Computed values

The reaction In(CH3)* + F* + CH4(g) → In(CH3)2* + HF(g) at a top In atom (originally bonded to 6 F) on InF3(01-12) (1.17 nm² cell) was studied in RPBE//r2SCAN+rVV10 (remark: not checked against measurements; a state may be metastable), where its energy change on ligand uptake equals 2.19 eV.
The reaction Hf(C2H5)2* + F* + C2H6(g) → Hf(C2H5)3* + HF(g) at a top Hf atom (originally bonded to already come out onto the surface, 6.3 Å from its site, and has 6 F) on fluorinated monoclinic HfO2(-111), with 18.3 F per nm² (in a rebuilt form of the surface, 1.31 nm² cell) was studied in RPBE//r2SCAN+rVV10 (remark: not checked against measurements; the surface has many rebuilt forms, and lower ones may exist; the surface is metastable, as it has a lower form), where its energy change on ligand uptake equals 2.79 eV.